Calculated properties

Crystal, System, Theory, Remark, Result
amorphous SiOCN with 11 at.% H (Si40O40N18C10H14 model), "reaction Si-O + HCl → Si-Cl + H-O of one molecule with one Si-O bond, at one 1.62 Å bond picked for a low transition state, with the attacked Si bonded to 3 O and 1 N, and the leaving O to 2 Si at an angle of 111° to the bond, before the molecule comes", r²SCAN+rVV10, the glass is a bond-switching model, Bader charge of the attacked Si 3.22 e; Bader charge of the leaving O -1.63 e
"hydrogenated amorphous silicon, with 10% H (modelled as H12Si108)", "reaction Si-Si + CH3OH → Si-OCH3 + H-Si of one molecule with one Si-Si bond, at one 2.38 Å bond picked as typical, with the attacked Si bonded to 4 Si, and the leaving Si to 4 Si at angles of 96°, 110° and 131° to the bond, with the molecule beside it, before it reacts", r²SCAN+rVV10, a learned potential made the glass, Bader charge of the attacked Si 0.03 e; Bader charge of the leaving Si 0.13 e; Bader charge of the molecule's O -1.20 e; Bader charge of the transferred H 0.61 e
normal-density amorphous SiO2 generated by bond switching, "reaction Si-O + HBr → Si-Br + H-O of one molecule with one Si-O bond, transition state for attack on a representative 1.6 Å Si–O bond, attacked Si coordinated by 4 O, leaving O by 2 Si at 155° to that bond", r²SCAN+rVV10, the glass is a bond-switching model; the attacked bond doesn't fully break, Bader charge of the attacked Si 3.20 e; Bader charge of the leaving O -1.51 e; Bader charge of the molecule's Br -0.69 e; Bader charge of the transferred H 0.68 e
"a-SiCN:H (21 at.% H, Si46N32C26H28)", "reaction Si-H + HCl → Si-Cl + H2 of one molecule with one Si-H bond, at one 1.49 Å bond picked for a low transition state, with the attacked Si bonded to 1 H and 3 C, and the leaving H to 1 Si, at the transition state", r²SCAN+rVV10, the glass is a bond-switching model, Bader charge of the attacked Si 2.68 e; Bader charge of the leaving H -0.32 e; Bader charge of the molecule's Cl -0.68 e; Bader charge of the transferred H 0.20 e